DFT results

Zr₃Ti₄N₇ in C2/m, -1.6% strain applied along the [001] axis; GGA-PBEsol; lattice constant a: 10.29 Å; b-axis length: 3.098 Å; c-axis lattice parameter: 9.137 Å; theoretical density: 6.455 g cm⁻³; mean nearest-neighbour distance: 2.132 Å; d_min(N–first shell): 2.113 Å
RbTbVO₄ in Pbcm; PBE+U; lattice constant a: 12.99 Å; b-axis length: 5.623 Å; c-axis lattice parameter: 5.545 Å
NaI in Fm-3m, +1% biaxial strain in the (111) plane; GGA-PBEsol; lattice constant a: 6.427 Å; theoretical density: 3.751 g cm⁻³; mean nearest-neighbour distance: 3.214 Å; d_min(I–first shell): 3.214 Å; d_max from I to its first coordination shell: 3.214 Å; strain component in the direction normal to (111): -0.957 % [lab value: unstrained NaI (Fm-3m): a = 6.47 Å; unstrained NaI (cubic, Fm-3m): density 3.667 g/cm³ (298 K)]
BaSrPdO3 in Imm2, at 12 GPa; GGA-PBEsol; lattice constant a: 3.511 Å; b-axis length: 3.935 Å; c-axis lattice parameter: 12.69 Å; theoretical density: 7.187 g cm⁻³; mean nearest-neighbour distance: 2.152 Å; d_min(Ba–first shell): 2.511 Å
HfWN₂ in P6̄m2, -2.4% strain applied along the [0001] axis; GGA-PBE; lattice constant a: 2.986 Å; c-axis lattice parameter: 5.615 Å; theoretical density: 14.95 g cm⁻³; mean nearest-neighbour distance: 2.190 Å; d_min(N–first shell): 2.154 Å; d_max from N to its first coordination shell: 2.584 Å
Hf₃Nb₂N₅ in R3̄m, at 12 GPa; r²SCAN; lattice constant a: 3.119 Å; c-axis lattice parameter: 38.38 Å; theoretical density: 12.19 g cm⁻³; mean nearest-neighbour distance: 2.203 Å; d_min(N–first shell): 2.186 Å; d_max from N to its first coordination shell: 2.227 Å
MnFePd₃Ni₃ in Pmmm, at 3 GPa; GGA-PBEsol; lattice constant a: 3.641 Å; b-axis length: 3.676 Å; c-axis lattice parameter: 7.382 Å; theoretical density: 10.19 g cm⁻³; mean nearest-neighbour distance: 2.533 Å; d_min(Pd–first shell): 2.527 Å
molybdenum phosphide in P6̄m2, (0001) biaxial strain, ε = -2%; GGA-PBE; lattice constant a: 3.178 Å; c-axis lattice parameter: 3.238 Å; theoretical density: 7.441 g cm⁻³; mean nearest-neighbour distance: 2.447 Å; d_min(Mo–first shell): 2.447 Å; d_max from Mo to its first coordination shell: 2.447 Å [lab value: unstrained MoP (WC type, P-6m2): a = 3.23, c = 3.2 Å; unstrained MoP (hexagonal, P-6m2): density 7.34 g/cm³ (298 K)]
CdSnZnO₃ in Pmm2; r²SCAN; lattice constant a: 3.560 Å; b-axis length: 11.78 Å; c-axis lattice parameter: 4.966 Å; theoretical density: 5.493 g cm⁻³; mean nearest-neighbour distance: 2.020 Å
Ni4GeSi3 in R3, +1% biaxial strain in the (0001) plane; GGA-PBE; lattice constant a: 6.503 Å; c-axis lattice parameter: 7.931 Å; theoretical density: 6.718 g cm⁻³; mean nearest-neighbour distance: 2.393 Å; d_min(Ge–first shell): 2.434 Å; d_max from Ge to its first coordination shell: 2.517 Å
beta-potassium carbonate; r²SCAN; lattice constant a: 5.597 Å; b-axis length: 10.05 Å; c-axis lattice parameter: 6.740 Å; theoretical density: 2.466 g cm⁻³; mean nearest-neighbour distance: 1.774 Å; lattice angle β of the conventional cell: 101.0 degrees [lab value: K2CO3 (monoclinic, P21/c): density 2.43 g/cm³ (given as specific gravity)]
HfZr4NbN6 in Cm, -1.5% biaxial strain in the (001) plane; r²SCAN; lattice constant a: 16.41 Å; b-axis length: 3.166 Å; c-axis lattice parameter: 5.639 Å; theoretical density: 8.658 g cm⁻³; mean nearest-neighbour distance: 2.227 Å; d_min(Nb–first shell): 2.222 Å
Ca6Y2Co4O15 in C2; PBE+U; lattice constant a: 17.30 Å; b-axis length: 5.788 Å; c-axis lattice parameter: 7.615 Å; lattice angle β of the conventional cell: 90.20 degrees
ordered AlP₀.₅As₀.₅ in R3m, (0001) biaxial strain, ε = +4.5%; GGA-PBEsol; lattice constant a: 4.119 Å; c-axis lattice parameter: 18.88 Å; theoretical density: 2.872 g cm⁻³; mean nearest-neighbour distance: 2.418 Å; d_min(Al–first shell): 2.374 Å; d_max from Al to its first coordination shell: 2.502 Å
In₈Te₃Se₂S₃ in P4mm; GGA-PBE; lattice constant a: 3.623 Å; c-axis lattice parameter: 30.93 Å; theoretical density: 6.362 g cm⁻³; mean nearest-neighbour distance: 3.083 Å
Ba₃HfZr₂O₉ in Cmmm, (001) biaxial strain, ε = -1%; GGA-PBE; lattice constant a: 5.915 Å; b-axis length: 17.74 Å; c-axis lattice parameter: 4.248 Å; theoretical density: 6.831 g cm⁻³; mean nearest-neighbour distance: 2.267 Å; d_min(O–first shell): 2.078 Å